First-principles data

- tetragonal Ag1 As1 Mn1 Te4 Zn1 (I-4): PBEsol highest spin magnetic moment among all atomic sites 4.063 μ_B, harmonic mean of the directional hole effective masses 0.537 m_0
- Y3ScGa2Se6 (Cm), +1.6% biaxial strain in the (100) plane, other dimensions held: HSE06 N(E) within ~0.4 eV of EF 0.401 states/eV per atom, E_strain 4.735 meV per atom, ⟨σ∥⟩ (tension positive) 1.899 GPa
- monoclinic Mo5 Ti2 (C2/m): PET-OMAD-S (machine-learned potential) (remark: without LO-TO splitting) highest-frequency Γ mode without LO–TO splitting 285 1/cm
- CoAg2Cu (P4/mmm), on the lattice of CoPt2Cu: PBEsol single-crystal elastic constant C13 180.6 GPa, single-crystal elastic constant C33 219.9 GPa, single-crystal elastic constant C44 106.1 GPa, highest spin magnetic moment among all atomic sites 1.651 μ_B, ν (Hill average) 0.363, longitudinal wave velocity of the polycrystalline aggregate 5.030 km s⁻¹